Simulation summary

Formula, Space group, Case, Functional, Remark, Result, experiment
*CCHCHCHC + *O → *CCHCHCC + *OH on Ru(10-15), -, -, RPBE//rev-vdW-DF2, not checked against measurements, reaction energy (each species adsorbed separately) 0.53 eV, -
titanium nitride TiN, Fm-3m, "(221) surface plane, unreconstructed vicinal with (111) terraces ending in N, minimum-energy edge termination in PBEsol with chemical potentials halfway between their limits, least coordinated site 3-coordinate N, 0.67 N missing per repeat compared with bulk and terraces", LDA on rescaled PBEsol geometries, not checked against measurements, work function 5.16 eV, TiN (Fm-3m): work function = 3.75 eV